Simulation summary

At the DFT (PBEsol) level, CaAl2ZrO6 (I-42m) (at 5 GPa) shows a lattice constant a of 5.087 Å, a lattice constant c of 7.353 Å, a density of 4.908 g/cm³ and a mean distance to the nearest neighbour of 1.936 Å. At the DFT-LDA level, rhombohedral Sc2GaAlN4 (R3m, #160) (at 3 GPa) shows a volume of 9.7 Å³/atom. At the DFT-LDA level, trigonal Ge5S4Se6 (P-3m1, #164) shows a density of states within about 0.4 eV of the Fermi level of 0.246 states/eV per atom. According to MS2, sodium chloride (+2% uniaxial strain along [001]) has an energy relative to the unstrained cell of 0.847 meV/atom and a uniaxial stress, positive in tension of 0.991 GPa. According to PW91, cubic SrTiO3 (Pm-3m) has a bulk modulus of 172 GPa. When it is measured, the bulk modulus is 172.03 GPa (perovskite, cubic, 298 K, isothermal, from single-crystal elastic constants, ultrasonic pulse). At the DFT (PBE) level, orthorhombic Zr2NbSiO8 (Cmmm, #65) shows an energy of formation of -2.89 eV/atom. According to MACE-MPA-0 (machine-learned potential), monoclinic TaSbO5 (Pm, #6) (remark: doubtful) has a volume of 14.2 Å³/atom. According to DFT (PBEsol), FeZn13 (C2/m) (+1.6% biaxial strain in the (001) plane, other dimensions held) has a mean distance to the nearest neighbour of 2.540 Å, a shortest distance from Zn to its first shell of neighbours of 2.493 Å and a longest distance from Zn to its first shell of neighbours of 3.115 Å.